First-principles data

At the r2SCAN level, a neutral La-on-In antisite in LaInF6 (space group Fm-3m) (32-atom cell, from the pure elements) shows an energy of formation of -4.67 eV.
At the PBEsol level, tetragonal Mn2AlSi (space group I4/mmm, no. 139) (remark: without LO-TO splitting) shows a top zone-centre optical mode of 394 cm^-1.
According to HSE06, In3GaAl2N6 (space group C2) has a volume of 12.9 Å3/atom.
At the HSE06 level, triclinic Ga7N3Sb3As (space group P1, no. 1) shows a mixing energy relative to Ga7N3As4 and Ga7N3Sb4 in the R3 structure of 13.30 meV per atom.
At the MACE-MPA-0 (machine-learned potential) level, orthorhombic Ca2HfO4 (space group Pbam, no. 55) shows a volume of 13.4 Å3/atom.
At the r2SCAN level, tetragonal Ru2Co3Al5 (space group P4/mmm, no. 123) shows an average DOS within approximately ±0.2 eV of the Fermi level of 0.388 states/eV per atom.
According to r2SCAN+D3(BJ)-ATM+SOC, a neutral Ti vacancy in Ti2NbIn (space group P4/mmm) (32-atom cell, from the pure elements) has an energy of formation of 2.67 eV.
According to LDA, orthorhombic ordered Ba0.5Sr0.5LaCuS3 (space group Amm2, no. 38) (remark: doubtful: it includes the strain energy of another functional's geometry) has an enthalpy of formation of -1.82 eV/atom.
At the r2SCAN level, the (010) surface of orthorhombic ordered K0.5Na0.5C (space group Pnma, no. 62) (thickness t = 8.2 Å) shows an E_vac − E_CBM of 0.85 eV.
According to HSEsol, hexagonal Au3Ag2Bi3 (space group P63/mcm, no. 193) has an average DOS within approximately ±0.4 eV of the Fermi level of 0.321 states/eV per atom.
According to rev-vdW-DF2, a neutral N vacancy (next to 3 Al and 1 Nb) in trigonal Nb3AlC2N2 (space group P3m1, no. 156) (32 atoms per supercell) has an average DOS within approximately ±0.4 eV of the Fermi level of 0.505 states/eV per atom.
At the r2SCAN level, monoclinic VNbO4 (space group C2/c, no. 15) shows a theoretical largest energy gap near the Fermi level of 1.706 eV and a theoretical electronic gap between occupied and empty levels of 0.232 eV.